First-principles data

[r2SCAN] Y-Au-Cu compound Y5AuCu4 (#123), (110) face, 9.8 Å slab: work function = 3.3 eV
[rev-vdW-DF2] tantalum niobium germanide (TaNbGe) (#62), (001) face, 4.2 Å slab: work function = 4.5 eV
[r2SCAN] La-Pd-Sn compound LaPd4Sn6, (001)-cut slab, film thickness ~10 Å, plane indexed on the ordered lattice, Pb replacing the outermost Sn atoms: work function = 4.1 eV
[HSE06] gold germanide (Au3Ge2) (#2), (100) face, 9.8 Å slab: work function = 4.6 eV